Simulation summary

P on C's site next to a vacancy of C in 4H-SiC (P63mc) (on the hexagonal site of C and the quasi-cubic site of C, net spin 0 μB at charge +1 and 1 μB at charge 0) was studied in HISS (remark: one charge is never the lowest (negative U); such barriers missed their lab check, and real ones can be far lower), where its Marcus electron-capture barrier, q = +1 equals 0.06 eV, its classical hole trapping barrier from configuration-coordinate potential energy curves, defect charge 0 before capture equals 1.89 eV and its non-radiative hole-capture barrier by Marcus theory, starting from charge state 0 equals 1.60 eV.
Within r2SCAN ΔSCF, an O atom (bonded to 4 Hf at 2.02 to 2.56 Å; 3.6 Å from the defect's centre; 3.3 Å into the amorphous HfO2 from the electrode's outer plane) at an O vacancy (3.8 Å into the amorphous HfO2 from the electrode's outer plane) in a stack of Ti$_{3}$AlC(001)/a-HfO$_{2}$/Ti$_{3}$AlC(001) stack (remark: atoms' shifts narrowly missed their lab check; one small model of the interface; the stack's own moments are left out) is found to have an E$_{B}$(O 1s, with defect) − E$_{B}$(O 1s, same atom without defect) of -0.10 eV.
Within HISS, the point defect Ni$_{\mathrm{i}}$ in monoclinic HfO$_{2}$ (P2$_{1}$/c) (net spin moment: 1 μB for charge -1, 0 μB for charge -2) (remark: one charge is never the lowest (negative U); a lower electronic state was found; one vibration describes it poorly; such values missed their lab check) is found to have a dimensionless Huang–Rhys coupling constant S for the defect relaxing in charge state -1 from its charge -2 geometry of 58, a ħω_eff, charge state q = -1, along the -1/-2 configuration coordinate of 30 meV, a dimensionless Huang–Rhys coupling constant S for the defect relaxing in charge state -2 from its charge -1 geometry of 54 and a ħω_eff, charge state q = -2, along the -1/-2 configuration coordinate of 23 meV.
cubic BN (F-43m) with S on 3.12% of the N sites (2.7×10²¹ cm⁻³) (periodic array of neutral dopants, at the undoped r2SCAN lattice, site symmetry -43m) was studied in r2SCAN (remark: not checked against measurements), where its interatomic distance from S averaged over its first nearest neighbors (1NN) equals 1.778 Å, its S off-center displacement equals 0.00 Å and its mean NN distance d$_{NN}$ of the replaced atom (undoped host) equals 1.563 Å.
Within ωB97M-V/C-PCM//B3LYP-D4, the aqueous cleavage of the Si-N bond of Si(NH2)3-NH2 (a cluster model of silicon nitride) by water (4 further explicit waters, in pure water, associative path) (remark: this method missed its lab check; ωB97M-V's Si-N barriers are far below those from measured etch rates) is found to have an effective activation Gibbs energy at 25 °C (maximum rise above the lowest preceding minimum, reactants included) of 84.7 kJ mol⁻¹ and a base-10 logarithm of the per-bond Eyring rate (s⁻¹) in neat water at 25 °C of -2.0.
A Ga$_{\mathrm{Mg}}$-Li$_{\mathrm{Mg}}$ pair in periclase (MgO) (charge +1, spin 1/2, about Cs symmetry, nucleus: O with 6 Mg at 2.07 to 2.13 Å, 2.94 Å from the atom with the most spin, mean of 2 alike) was studied in r2SCAN on HSE06 geometries (remark: HSE06, which gave the structure, may spread the hole too far), where its ¹⁷O quadrupole coupling constant equals -0.63 MHz and its net spin within the atom's Voronoi cell equals 0.031 electrons.
The reaction PHC(CH3)3* → PH* + H* + CH2C(CH3)2(g) (β-hydride elimination; the group's β H atom goes to a surface As atom that is three or more bonds from its site) at two bonded surface atoms (Ga-PHC(CH3)3 and As-H) on otherwise clean GaAs(110) (1.35 nm² cell) was studied in ωB97M-V//r2SCAN+rVV10 (remark: not checked against measurements; a higher saddle may lie on the way), where its E$_{act}$ equals 2.86 eV and its reverse barrier relative to an intermediate state equals 1.55 eV.
Within r2SCAN+rVV10, the band of the Si-H stretch of SiH bonded to Ge and two Si (one mode per cell) at the reacting site after the step BH3(g) → BH2* + H* (at two bonded surface atoms (bare Ge and bare Ge)) on Si(110) slab with H atoms on the remaining surface sites (cell covering 1.3 square nanometres) (remark: not checked against measurements; the product may have lower forms) is found to have a per-cell infrared absorption intensity for light polarized normal to the surface of 7.8 km/mol.